Simulation summary

We ran DFT-r2SCAN on strontium rhenium technetium oxide (Sr2ReTcO6) in I4/m and found that its net moment is 0.00 μB per atom.
We ran r²SCAN+rVV10 on barium mercury zinc selenide (BaHg2ZnSe4) in I222 and found that its net moment is 0.00 μB per atom.
We ran HSEsol on Cs2NaSbBr6 in Fm-3m and found that its net moment is 0.00 μB per atom.
We ran optB86b-vdW on thulium hydroxide (Tm(OH)3) in Pc (remark: 4f moments left out) and found that its net moment is 0.00 μB per atom.
When CrVO3(OH) in Pm is calculated with r²SCAN+U, the net moment is 0.57 μB per atom.
We ran r²SCAN+U on Sr2AgFeO5 in Ima2 and found that its net moment is 0.00 μB per atom.
We ran rev-vdW-DF2 on rhombohedral perovskite cesium germanium iodide and found that its net moment is 0.00 μB per atom.
We ran r²SCAN+rVV10 on mercury sulfide (HgS) in Cmcm and found that its net moment is 0.00 μB per atom.
We ran r²SCAN+rVV10 on TlMgCl3 in Pm-3m and found that its net moment is 0.00 μB per atom.
When intermetallic NaSmAu4 in F-43m is calculated with DFT-r2SCAN (remark: 4f moments left out), the net moment is 0.00 μB per atom.
We ran DFT-r2SCAN on technetium rhodium silicide (TcRhSi2) in Pmn2_1 and found that its net moment is 0.00 μB per atom.
We ran DFT-PBE on sodium lithium silicide (NaLi3Si4) in Cc and found that its net moment is 0.00 μB per atom.